Simulation summary

## AlAu6La2 in P-3m1, H_i^{×} defect, 27-atom host supercell, chemical potentials taken from the elemental phases
r2SCAN+D3(BJ)-ATM results
energy of formation: 1.29 eV

## CN4Nb8 in P4/mmm, Si_C defect, 1 of 4 replaced
DFT (PBEsol) results
average DOS within approximately ±0.4 eV of the Fermi level: 0.638 states/eV per atom

## C3GeSi4 in Pmc21, (110)-oriented surface, slab thickness = 8.6 Å
DFT (PBEsol) results
surface formation energy: 1.56 J m-2

## O10TaV3 in P1
CHGNet 0.3.0 (machine-learned potential) results
K0: 63 GPa

## Nb4InC2Bi in P-6m2
MACE-MPA-0 (machine-learned potential) results
mean atomic volume: 16.4 Å³/atom

## fluorite-type NiSi2, (311)-oriented surface, slab thickness = 9.8 Å
r2SCAN+rVV10 results
E_vac − EF: 5.10 eV
lab value: NiSi2 (Fm-3m): work function = 5.03 eV

## AgScTe2 in P-3m1
DFT (r2SCAN) results
Hill-averaged shear modulus GH: 20.43 GPa
E_VRH: 54.65 GPa
C11: 89.12 GPa
C12: 40.39 GPa
C13: 40.45 GPa
C33: 84.63 GPa

## Cd3Pb4S2Se4Te in Cm
DFT (PBEsol) results
heat of formation: -0.46 eV per atom

## rhombohedral perovskite GaLaO3, Eu_La defect, 1 of 8 replaced
DFT (r2SCAN) results
remark: doubtful: the run may have ended in a false, metastable or unconverged electronic or spin state
maximum spin magnetic moment on a single atom: 6.123 μ_B

## AsO4Y in P6222
hybrid DFT (HSE06) results
crystallographic density Dx: 2.764 g/cc
mean distance to the closest neighbouring atom: 1.751 Å
a: 5.967 Å
c-axis lattice parameter: 13.32 Å
average nearest-neighbor distance around As (CN = 4): 1.680 Å
lab value: AsO4Y (chernovite, I41/amd): density = 4.87 g/cm³

## GeNi6Zn2 in P-62m, V_Ni^{×} defect (13-fold site), supercell size: 27 atoms
r2SCAN+rVV10 results
average DOS within approximately ±0.4 eV of the Fermi level: 0.824 states/eV per atom

## Y2Ni3Cu in P63/mmc
N12 results
average DOS within approximately ±0.4 eV of the Fermi level: 0.589 states/eV per atom

## HfI4 in P-1, neutral Hf vacancy, 30-atom cell
HSE06+D3(BJ) results
calculated maximum gap around the Fermi energy: 1.147 eV
calculated gap between the highest occupied and lowest unoccupied levels: 1.147 eV

## Ge2RhYZn in I-4m2, V_Rh^{×} defect, 25-atom host supercell, chemical potentials taken from the elemental phases
MACE-MPA-0 (machine-learned potential) results
energy of formation: 1.39 eV

## Pd2Cu13 in P-1
DFT (PBEsol) results
average DOS within approximately ±0.4 eV of the Fermi level: 0.319 states/eV per atom

## Cu2HgS3SeSn in Cm
DFT (LDA) results
remark: doubtful: it includes the strain energy of another functional's geometry
E_mix (ref. Cu2HgSnSe4 and Cu2HgSnS4, both I-42m): 2.197 meV/atom

## Cd3Hg2S8Zn3 in P3m1, V_S^{×} defect (site 6 of 8), 48-atom host supercell, chemical potentials taken from the elemental phases
hybrid DFT (HSE06) results
remark: doubtful: it includes the strain energy of another functional's geometry
energy of formation: 3.76 eV

## Al5Co2PtRu2 in P4mm, V_Co^{×} defect (14-fold site), 40-atom host supercell, chemical potentials taken from the elemental phases
DFT (r2SCAN) results
energy of formation: 1.25 eV

## CoFe5Ni4, (110) surface slab, ~8 Å slab cut parallel to {310} of the tetragonal parent structure, with Pd occupying the outermost Fe sites
v2-sregTM results
net magnetic moment μ: 1.60 μB/atom

## Mo3Ti5 in P4/mmm
EAM (force field) results
lowest q = 0 optical phonon frequency ν_opt (minus sign if imaginary): 88.39 cm-1

## SnTe4Y2 in C2/m, (001)-oriented surface, slab thickness = 13.5 Å
HSE12s+SOC results
remark: doubtful: it includes the strain energy of another functional's geometry
surface formation energy: 0.87 J m-2

## As2Ga4NP in Pmm2, C_N defect, 1 of 4 replaced
hybrid DFT (HSE06) results
average DOS within approximately ±0.4 eV of the Fermi level: 0.159 states/eV per atom

## Cs2PdS2 in Cmc21, (100)-oriented surface, slab thickness = 5.5 Å
DFT (r2SCAN) results
surface formation energy: 0.60 J m-2

## BiCoCuIn in Pmc21
DFT (PBEsol) results
a: 3.984 Å
lattice parameter b: 5.482 Å
c-axis lattice parameter: 6.441 Å
crystallographic density Dx: 10.54 g/cc
mean distance to the closest neighbouring atom: 2.591 Å
separation of the closest pair of atoms: 2.514 Å